{"compound": "Cs3SO4H", "space_group": "P-43m", "system": "under uniaxial strain of -1% in the [111] direction", "method": "DFT-r2SCAN", "hole effective mass (harmonic mean over directions) [m0]": 0.573, "E_strained − E_unstrained [meV per atom]": 0.282, "σ (uniaxial, tension positive) [GPa]": -0.273}
{"compound": "Fe2Co3Cu3", "space_group": "P-4m2", "system": "-2% uniaxial strain along [110]", "method": "EAM (force field)", "E_strained − E_unstrained [meV per atom]": 2.163, "σ (uniaxial, tension positive) [GPa]": -3.175}
{"compound": "Zn2N", "space_group": "P42/mnm", "method": "DFT-PBEsol", "density of states within about 0.2 eV of the Fermi energy [states/eV per atom]": 0.428}
{"compound": "TiZrHf2O8", "space_group": "Pm", "system": "under uniaxial strain of +3% in the [001] direction", "method": "PET-MAD-S 1.6 (machine-learned potential)", "E_strained − E_unstrained [meV per atom]": 0.135, "σ (uniaxial, tension positive) [GPa]": 0.598}
{"compound": "Au2Ca2AsSb", "space_group": "P3m1", "system": "under biaxial strain of +3% in the (0001) plane, other dimensions fixed", "method": "MN15-L", "density of states within about 0.2 eV of the Fermi energy [states/eV per atom]": 0.095}
{"compound": "MoCo2Ti", "space_group": "I4/mmm", "system": "at 5 GPa", "method": "DFT-r2SCAN", "density of states within about 0.2 eV of the Fermi energy [states/eV per atom]": 1.065, "mean carrier speed at the Fermi energy [10⁵ m/s]": 3.450}
{"compound": "MnAgNaTe2", "space_group": "Cm", "method": "mBJ", "theoretical band-gap energy [eV]": 1.2}
{"compound": "Sn2Cd2TeSSe2", "space_group": "Cm", "method": "r²SCAN+rVV10", "remark": "doubtful: it includes the strain energy of another functional's geometry", "E_form [eV per atom]": -0.4}